Computed values

According to DFT-r2SCAN, a Zn atom (bonded to 4 O at 1.92 to 2.07 Å) in amorphous InGaZnO4 with a low mass density of 4.75 g cm⁻³ (quenched structure 4, no defects) (remark: such values missed their lab check; a learned potential made the glass) has a ⁶⁷Zn NMR quadrupolar coupling parameter C_Q of 33.1 MHz and a quadrupolar asymmetry of 0.68.